Computed values

Crystal	Symmetry	Method	Result
Mg2ZnF6	Pnnm	DFT-r2SCAN	energy above the convex hull 45 meV atom⁻¹; E_coh 4.51 eV atom⁻¹; crystallographic density D_x 3.66 g/cm³
MgAuAs	F4̄3m	DFT-r2SCAN	interband part of Im ε(ω) at a photon energy of 0.5 eV 16; interband part of Im ε(ω) at a photon energy of 0.75 eV 12; interband part of Im ε(ω) at a photon energy of 1 eV 11; interband part of Im ε(ω) at a photon energy of 1.25 eV 11; interband part of Im ε(ω) at a photon energy of 1.5 eV 11; interband part of Im ε(ω) at a photon energy of 2 eV 8.8
Ca3Y2Sb3O14	C2/m	DFT-r2SCAN	net magnetization 0.041 T; spin polarization at the Fermi level -96 %
Cs₅PtAs₂	P6₃/mmc	r2SCAN+rVV10	magnitude of the Pt spin magnetic moment with spin-orbit coupling 0.27 Bohr magnetons; total spin magnetic moment with spin-orbit coupling 0.93 μB per formula unit